First-principles data

With hybrid DFT (HSE06), we obtain for Cd2MgSSe2 (P3m1) a calculated energy band gap of 2.0 eV.

Calculations on CsRbLi$_{2}$I$_{4}$ (Imm2) with hybrid DFT (HSE06) yield a calculated energy band gap of 4.6 eV.

With DFT-PBEsol, we obtain for MgIn$_{2}$SiO$_{6}$ (R3) a calculated energy band gap of 2.3 eV.

With M11, we obtain for ordered Mg$_{0.5}$Zn$_{0.5}$O (Pmmn) (at 4 GPa) a calculated energy band gap of 10.9 eV. Experiment gives Mg0.5Zn0.5O (alloy) a band gap of 4.5 eV (film, metastable solid solution).